{"formula": "Na3Ce2YS6", "sg": "C2/m", "xc": "r²SCAN", "electron mass (normal to the ab plane) [m_e]": 2.0, "electron mass (along b) [m_e]": 3.2, "electron mass (along a) [m_e]": 3.2}
{"formula": "C32H26O6", "sg": "P-1", "xc": "r2SCAN+rVV10", "electron mass (at 10° from a) [m_e]": 1.9, "electron mass (at 13° from the normal to the ab plane) [m_e]": 3.9, "electron mass (at 15° from b) [m_e]": 5.8}
{"formula": "MgC2S2O6F6", "sg": "R-3", "xc": "r2SCAN+rVV10", "electron mass (in the ab plane) [m_e]": 0.76, "electron mass (along c) [m_e]": 3.5}
{"formula": "C10H16N2O9S3", "sg": "P-1", "xc": "r2SCAN+rVV10", "electron mass (at 2° from [01−1]) [m_e]": 6.6, "electron mass (at 9° from the normal to the bc plane) [m_e]": 48}
{"formula": "K3TbGe3O8(OH)2", "sg": "Pnma", "xc": "r²SCAN", "electron mass (along b) [m_e]": 0.48, "electron mass (along c) [m_e]": 0.48, "electron mass (along a) [m_e]": 0.49}
{"formula": "KPbMoF6", "sg": "P-31c", "xc": "r2SCAN+U", "electron mass (in the ab plane) [m_e]": 6.2, "electron mass (along c) [m_e]": 2.1}
{"formula": "Y2MoO6", "sg": "P42/mnm", "xc": "r²SCAN", "electron mass (in the ab plane) [m_e]": 3.5, "electron mass (along c) [m_e]": 1.6}
{"formula": "C15H12N2OS", "sg": "P-1", "xc": "r2SCAN+rVV10", "electron mass (at 9° from b) [m_e]": 5.7, "electron mass (at 10° from the normal to the bc plane) [m_e]": 13, "electron mass (at 7° from the normal to the ab plane) [m_e]": 25}
{"formula": "lithium dihydrogen phosphite", "sg": "Pna21", "xc": "r²SCAN", "electron mass (along c) [m_e]": 2.2, "electron mass (along b) [m_e]": 3.5, "electron mass (along a) [m_e]": 17}
{"formula": "Rb4HgF7", "sg": "C2/m", "xc": "r²SCAN", "electron mass (along a) [m_e]": 18}
{"formula": "Rb2CdHf3O8", "sg": "R3m", "xc": "r²SCAN", "electron mass (in the ab plane) [m_e]": 0.44, "electron mass (along c) [m_e]": 0.58}
{"formula": "K3Cu3As2", "sg": "R-3m", "xc": "r²SCAN", "electron mass (in the ab plane) [m_e]": 0.35, "electron mass (along c) [m_e]": 0.82}